Simulation summary

compound; system; method; remark; result
Ti-O bond breaking by HCl(aq) in TiO₂ modeled as a Ti(OH)F₂-OTi(OH)₃ cluster; reactants plus 3 explicit H2O, preformed etchant complex conc. 1 M, incoming group attaches to the metal first; r2SCAN-D4/SMD//B3LYP-D4; "this method missed its lab check; the change with temperature is unreliable; the vibrations don't confirm a saddle; the metal has fewer neighbors than in many solids, so may react far more easily than its film; the metal may hold too few waters; ωB97M-V's barriers on metals are below measured ones; forms with a further bridge, which can be much lower, were left out"; log10 of the per-bond transition state theory rate in s⁻¹ at 80 °C with 1 M preformed etchant complex 4.8
aqueous cleavage of the Si-O bond of Si(OH)3-OGe(OH)3 (a cluster model of SiGe's oxide) by HO2⁻ (keeping its O-O bond); associative pathway, 3 additional explicit waters, etchant concentration 1 mol/L; PBE0-D3(BJ)/SMD//B3LYP-D4; "this method missed its lab check; the change with temperature is unreliable"; lg(k/s⁻¹) per bond from Eyring theory at 80 °C and c(etchant) = 1 mol/L 4.0
HF₂⁻ attack on the Si-C bond of SiH-CH₂ at one corner of cage Si₄(CH₂)₆, the remaining corners capped with H, in water (cluster model of SiC); explicit solvation by 3 extra waters, 1 molar etchant, direct channel, not via an adduct; PBE0-D3(BJ)/SMD//B3LYP-D4; "this method missed its lab check; the change with temperature is unreliable"; lg(k/s⁻¹) per bond from Eyring theory at 80 °C and c(etchant) = 1 mol/L -13.3
Si nitride Si-N bond cleavage by OH⁻ (Si(NH₂)₃-NH₂ cluster, aqueous phase); 1 M etchant, no further explicit water, associative path; DLPNO-CCSD(T)/CBS//B3LYP-D4 plus ωB97M-V/SMD solvation; "this method missed its lab check; the change with temperature is unreliable; with so few waters the barrier may be far off; ωB97M-V's Si-N barriers are far below those from measured etch rates"; lg(k/s⁻¹) per bond from Eyring theory at 80 °C and c(etchant) = 1 mol/L 0.7
the aqueous cleavage of the Sc-O bond of ScCl2(H2O)-OSc(OH)2(H2O) (a cluster model of Sc2O3) by HF; 3 further explicit waters, etchant at 1 mol/L, a path on which the metal first binds the new group; ωB97M-V/C-PCM//B3LYP-D4; "this method missed its lab check; the change with temperature is unreliable; the metal has fewer neighbors than in many solids, so may react far more easily than its film; the metal may hold too few waters; ωB97M-V's barriers on metals are below measured ones; forms with a further bridge, which can be much lower, were left out"; lg(k/s⁻¹) per bond from Eyring theory at 80 °C and c(etchant) = 1 mol/L 3.2
aqueous cleavage of the Ga-N bond of Ga(OH)₂(H₂O)-NHGa(OH)₂(H₂O) (a cluster model of GaN) by oxalic acid; 3 additional explicit water molecules, 1 M etchant, pathway in which the metal first binds the incoming group; r2SCAN-D4/SMD//B3LYP-D4; "this method missed its lab check; the change with temperature is unreliable; rough, as its top isn't a saddle; the metal has fewer neighbors than in many solids, so may react far more easily than its film; the metal may hold too few waters; ωB97M-V's barriers on metals are below measured ones; forms with a further bridge, which can be much lower, were left out"; lg(k/s⁻¹) per bond from Eyring theory at 80 °C and c(etchant) = 1 mol/L 1.5
HF₂⁻-mediated Al–O bond scission in the Al₂O₃ model cluster AlCl₂(H₂O)-OAl(OH)₂(H₂O) in water; 3 additional explicit water molecules, 1 M etchant, pathway in which the metal first binds the incoming group; r2SCAN-D4/SMD//B3LYP-D4; "this method missed its lab check; the change with temperature is unreliable; the metal has fewer neighbors than in many solids, so may react far more easily than its film; the metal may hold too few waters; ωB97M-V's barriers on metals are below measured ones; forms with a further bridge, which can be much lower, were left out"; lg(k/s⁻¹) per bond from Eyring theory at 80 °C and c(etchant) = 1 mol/L 8.3
aqueous-phase Si–C bond cleavage by H2O in a Si(OH)₃-CH₃ cluster model of low-k organosilicate glass; 2 additional explicit water molecules, pure water, direct pathway without an adduct; LC-ωPBE-D3(BJ)/SMD//B3LYP-D4; "this method missed its lab check; the change with temperature is unreliable"; "base-10 logarithm of the per-bond Eyring rate (s⁻¹) in neat water at 80 °C -20.7; base-10 logarithm of the per-bond Eyring rate (s⁻¹) in neat water at 160 °C -16.4"
NH₃-mediated Si–N bond cleavage in the Si(NH₂)₃-NH₂ cluster model of SiN_x in water; associative pathway, 3 additional explicit waters, etchant concentration 1 mol/L; DLPNO-CCSD(T)/CBS//B3LYP-D4 plus ωB97M-V/SMD solvation; "this method missed its lab check; the change with temperature is unreliable; ωB97M-V's Si-N barriers are far below those from measured etch rates"; lg(k/s⁻¹) per bond from Eyring theory at 80 °C and c(etchant) = 1 mol/L -0.3
the aqueous cleavage of the Si-Si bond of SiH2(SiH3)-SiH3 (a cluster model of silicon) by water; no further explicit waters, etchant at 1 mol/L, direct path with no adduct; LC-ωPBE-D3(BJ)/SMD//B3LYP-D4; "this method missed its lab check; the change with temperature is unreliable"; "base-10 logarithm of the per-bond Eyring rate (s⁻¹) in neat water at 80 °C -16.4; base-10 logarithm of the per-bond Eyring rate (s⁻¹) in neat water at 160 °C -11.8"
the aqueous cleavage of the Si-C bond of SiF3-CH2Cl (a cluster model of a low-k film, as made or after a plasma) by OH⁻; 3 further explicit waters, etchant at 1 mol/L, associative path; ωB97M-V/C-PCM//B3LYP-D4; "this method missed its lab check; the change with temperature is unreliable"; lg(k/s⁻¹) per bond from Eyring theory at 80 °C and c(etchant) = 1 mol/L -5.0
the aqueous cleavage of the Nb-O bond of NbO(OH)2-ONbO(OH)2 (a cluster model of Nb2O5) by H3PO4; 3 further explicit waters, etchant at 1 mol/L, a path on which the metal first binds the new group; LC-ωPBE-D3(BJ)/SMD//B3LYP-D4; "this method missed its lab check; the change with temperature is unreliable; the metal has fewer neighbors than in many solids, so may react far more easily than its film; the metal may hold too few waters; ωB97M-V's barriers on metals are below measured ones; forms with a further bridge, which can be much lower, were left out"; "lg(k/s⁻¹) per bond from Eyring theory at 80 °C and c(etchant) = 1 mol/L 7.3; lg(k/s⁻¹) per bond from Eyring theory at 160 °C and c(etchant) = 1 mol/L 8.2"